Compound & Space group & Case & Theory & Ionization potential [eV] \\
\hline
antifluorite K$_2$Po & - & (111) surface plane, 4.8 Å thick layer & HSE12 & 3.89 \\
LuCuO$_3$ & Pnma & (100) surface plane, 12.2 Å thick layer & GGA-PBEsol & 6.01 \\
Ag$_2$SiTe$_3$ & Imm2 & (010) surface plane, 19.4 Å thick layer & HSEsol+SOC & 4.94 \\
La$_4$N$_2$O$_3$ & C2/m & (010) surface plane, 7.3 Å thick layer & DFT-LDA & 3.41 \\